We ran r²SCAN on AlF3 [P4/nmm] and found that its average partial charge on aluminum by Bader partitioning is 2.66 e and its average partial charge on fluorine by Bader partitioning is -0.89 e.

When Li4Pd2TlGe [P-4m2] is calculated with r²SCAN, the ε2^inter(0.5 eV) is 92, the ε2^inter(0.75 eV) is 49, the ε2^inter(1 eV) is 22, the ε2^inter(1.25 eV) is 13, the ε2^inter(1.5 eV) is 7.3 and the ε2^inter(2 eV) is 3.2.

When HfV2Mn3 [P4/mmm] is calculated with r²SCAN, the rigidity modulus is 68.1 GPa, the tensile modulus is 162 GPa, the Poisson's ratio ν is 0.19, the D_calc is 8.21 g/cc, the K is 87.0 GPa and the universal anisotropy is 0.04.

When CuS3O9 [Cc] is calculated with r²SCAN, the m*_DOS (electrons) is 21 m₀, the 300 K effective density of conduction-band states NC is 2.3e+21 cm⁻³, the separation between the lowest conduction band and the next one of the same spin is 0.00 eV, the hole DOS mass mdh is 14 m₀, the VB effective density of states at 300 K is 1.3e+21 cm⁻³ and the E(VB) − E(VB−1) in the spin channel of the valence-band maximum is 0.16 eV.